crystal; symmetry; case; theory; theoretical largest energy gap near the Fermi level [eV]; theoretical highest occupied to lowest unoccupied eigenvalue gap [eV]
orthorhombic AlGa3P4; C222_1, orthorhombic; point defect In_Ga (site 1 of 2), 1-in-12 replacement; hybrid DFT (HSE06); 2.292; 2.292
Sc3InAl2N6; P-3m1; -; TPSSh; 1.883; 1.883